{"compound": "interstitial Ta atom in amorphous hydrogenated silicon carbonitride, a-SiCN:H, containing 39 at.% H", "system": "charge state +3, EF at midgap, averaged over the lowest-energy site of each cell", "method": "HSE06 on r²SCAN geometries", "remark": "not checked against measurements; the glass is a bond-switching model; an electronic state is unsure; the glass settled further in some cells", "solution energy relative to an isolated Ta atom [eV]": -1.96}
{"compound": "molybdenum disilicide", "space_group": "I4/mmm, No. 139", "system": "one P atom captured by the Si monovacancy, P neighbouring 5 Mo and 9 Si, vacancy creation included, P from PH3 precursor giving off H2, Si removed to its elemental phase", "method": "r2SCAN meta-GGA", "remark": "not checked against measurements; vacancy energies converge slowly with the cell's size in this crystal", "solution energy without ZPE correction [eV]": 0.31, "solution energy E_sol including zero-point energy [eV]": 0.12}
{"compound": "vanadium aluminum carbide", "space_group": "P6_3/mmc, No. 194", "system": "Mn_i", "method": "optB86b-vdW on r²SCAN geometries", "remark": "not checked against measurements", "dissolution energy of Mn, referenced to bulk Mn [eV]": 3.22}
{"compound": "As2Se3 (amorphous)", "system": "one NO molecule, min.-energy site, 1 cell, d(center–nearest atom) = 2.76 Å in pristine glass, min. contact d(N···Se) = 2.90 Å", "method": "r²SCAN on r²SCAN+rVV10 geometries", "remark": "not checked against measurements; a learned potential made the glass; the search can miss sites where the gas takes an electron or reacts", "solution energy E_sol (gas-phase reference, negative = bound) [eV]": -0.10}
{"compound": "zirconium disilicide", "space_group": "Cmcm, No. 63", "system": "Os_Zr, chemical-potential range limited by precipitation of the pure elements or by vacancies forming spontaneously, without other compounds as competing phases", "method": "RPBE on r²SCAN geometries", "remark": "not checked against measurements", "heat of solution of bulk osmium at the Zr-rich limit [eV]": 2.95, "heat of solution of bulk osmium at the Si-rich limit [eV]": 1.29}
{"compound": "nickel interstitial in amorphous hydrogenated silicon, 10 at.% hydrogen", "system": "total cell charge 0, mean over cells of the lowest-energy site", "method": "PBEsol on r²SCAN geometries", "remark": "not checked against measurements; a learned potential made the glass; the glass settled further in some cells", "E_sol (ref. bulk Ni) [eV]": -0.70, "solution energy relative to an isolated Ni atom [eV]": -6.16}
{"compound": "TiAlN2", "space_group": "I41/amd", "system": "He trapped at a vacancy of Ti, He next to 6 N, one Al atom moved from its own site to a site of Ti, including the vacancy's formation, He taken from He gas, removed Ti referred to the pure element", "method": "PBEsol on rescaled r²SCAN geometries", "remark": "not checked against measurements", "solution energy without ZPE correction [eV]": 4.07, "solution energy E_sol with r²SCAN ZPE [eV]": 4.19}
{"compound": "ditungsten carbide", "space_group": "P-31m, No. 162", "system": "Nb_W", "method": "optB86b-vdW on r²SCAN geometries", "remark": "not checked against measurements", "heat of solution of niobium (references: bulk Nb and bulk W) [eV]": -1.01}